Calculated properties

CuAu-I-type Ga₂SbAs
functional: r2SCAN+D3(BJ)
remark: doubtful: it includes the strain energy of another functional's geometry
mixing enthalpy with respect to F4̄3m GaAs and F4̄3m GaSb: 33.97 meV atom⁻¹

Ga₄SbAs₃ (P4̄3m, no. 215)
functional: r²SCAN
remark: doubtful: it includes the strain energy of another functional's geometry
mixing enthalpy with respect to F4̄3m GaAs and F4̄3m GaSb: 27.12 meV atom⁻¹